DFT results

## Au₂Na in Fd3̄m, #227, on the lattice of Au2Pb
DFT-PBEsol results
density of states within about 0.2 eV of the Fermi level: 0.246 states/eV per atom

## A15 Nb₃Sb, -2.4% uniaxial strain along [001]
DFT-r2SCAN results
remark: doubtful
density of states within about 0.2 eV of the Fermi level: 0.428 states/eV per atom

## LuAuGe in P6₃mc, #186, +4.5% biaxial strain in the (0001) plane
DFT-PBEsol results
density of states within about 0.2 eV of the Fermi level: 0.196 states/eV per atom
Drude plasma energy (mean over directions): 1.996 eV
Drude plasma energy (in the basal plane): 2.220 eV
Drude plasma energy (along c): 1.449 eV
resistivity times mean free path, ρλ (mean over directions): 63.62 10⁻¹⁶ Ω m²
resistivity times mean free path, ρλ (in the basal plane): 54.05 10⁻¹⁶ Ω m²

## TaAl in P-3m1
SCAN results
density of states within about 0.2 eV of the Fermi level: 0.569 states/eV per atom
mean Fermi velocity: 4.457 10⁵ m/s

## delta-WN, on the lattice of WC
DFT-PBE results
density of states within about 0.2 eV of the Fermi level: 0.512 states/eV per atom
mean Fermi velocity: 6.909 10⁵ m/s
Drude plasma energy (mean over directions): 7.950 eV
Drude plasma energy (in the basal plane): 7.598 eV
Drude plasma energy (along c): 8.610 eV
resistivity times mean free path, ρλ (mean over directions): 5.570 10⁻¹⁶ Ω m²

## Ga₂NP in P3m1, #156, on the lattice of Al2NP
revTPSS results
density of states within about 0.2 eV of the Fermi level: 0.079 states/eV per atom

## CaCu₂Si₂ in I4/mmm, #139
DFT-r2SCAN results
density of states within about 0.2 eV of the Fermi level: 0.286 states/eV per atom

## ThCr2Si2-type Co₂ScSi₂
rev-vdW-DF2 results
density of states within about 0.2 eV of the Fermi level: 0.512 states/eV per atom